Simulation summary

Crystal  Space group  Functional  Mixing energy relative to TiRuAl$_2$ and TiFeAl$_2$ in the F$\bar{4}$3m structure [meV per atom]
Ti$_2$FeRuAl$_4$  P$\bar{4}$m2  MACE-MPA-0+D3(BJ) (machine-learned potential)  -1.527